Calculated properties

compound & symmetry & case & method & remark & result \\
\hline
PbGaO(BO3) & Pnma & - & DFT-r2SCAN & - & mean phonon frequency (Pb) 91 cm-1; mean phonon frequency (Ga) 228 cm-1; mean phonon frequency (B) 892 cm-1; mean phonon frequency (O) 494 cm-1 \\
ZnMgO$_2$ & I-42d, no. 122 & - & DFT-r2SCAN & signs depend on the cell's orientation & ions' part of the Pockels coefficient (r63) 0.80 pm/V; ions' part of the Pockels coefficient (r41) 0.73 pm/V \\
Li$_4$ZnN$_6$H$_{12}$ & C222$_1$, no. 20 & - & DFT-r2SCAN & - & electronic permittivity 2.70; ionic permittivity 2.30; refractive index 1.64; birefringence 0.065; reflectance below the gap 0.059; electronic polarisability 16.2 Å³ per formula unit \\
CaSrBa$_2$Se$_4$ & P2/m, no. 10 & - & r²SCAN+rVV10 & - & rms displacement at 298 K (Ca, a) 0.108 Å; rms displacement at 298 K (Ca, b) 0.109 Å; rms displacement at 298 K (Ca, c) 0.104 Å; rms displacement at 298 K (Se, a) 0.101 Å; rms displacement at 298 K (Se, b) 0.100 Å; rms displacement at 298 K (Se, c) 0.101 Å \\
In$_3$GeO$_6$ & Cmc2$_1$, no. 36 & 300 K & DFT-r2SCAN & - & frequency below which heat is carried (50%) 50 cm-1; frequency below which heat is carried (90%) 136 cm-1 \\
AuYSrSe$_3$ & Cmcm, no. 63 & - & r²SCAN+rVV10 & has imaginary modes; without LO-TO splitting & highest zone-center phonon 193 cm⁻¹ \\
Cd(C$_2$H$_6$OS)$_2$(SCN)$_2$ & P-1, no. 2 & - & r²SCAN+rVV10 and r²SCAN & - & electron Frohlich coupling 5.63; mean longitudinal polar phonon 24 meV \\
ScPtF$_6$ & P-1, no. 2 & - & DFT-r2SCAN & without LO-TO splitting & highest zone-center phonon 619 cm⁻¹ \\